{"formula": "Nb12Ga6B5C", "sg": "P-31m", "xc": "r2SCAN", "remark": "doubtful", "energy of mixing from Nb2GaC and Nb2GaB in the P63/mmc structure [meV/atom]": -9.386}